First-principles data

GGA-PBEsol gives Sc4PAsBi2 (space group No. 10) ([010], [001] shear strain component = +5.4%) a min. optical phonon freq. at Γ (imag. as negative) of 63.50 cm-1.
GGA-PBEsol gives Ga2Si2O7 (space group No. 12) a formation energy from the elements of -2.4 eV/atom.
r²SCAN predicts that strontium thioaluminate (SrAl2S4) (space group No. 97) ((110) biaxial strain, ε = -1.6%) has a relative change in the (110) interplanar spacing of 1.141 %.
r²SCAN predicts that Zr2Ti3VO2 (space group Imm2) has an average DOS within approximately ±0.2 eV of the Fermi level of 0.601 states/eV per atom.
AM05 predicts that CsYIn2I4Br2 (space group P1) (+2% uniaxial strain along [001]) has a computed minimum direct energy gap of 2.369 eV.
GGA-PBEsol gives HfSn3O8 (space group No. 115) (ε_[001] = -1.5%, uniaxial) a V/N of 14 Å^3/atom.
WC gives SrCa4Mg (space group No. 123) an average DOS within approximately ±0.2 eV of the Fermi level of 1.167 states/eV per atom.
r²SCAN gives Ti2Mo (space group No. 63) a V/N of 16 Å^3/atom.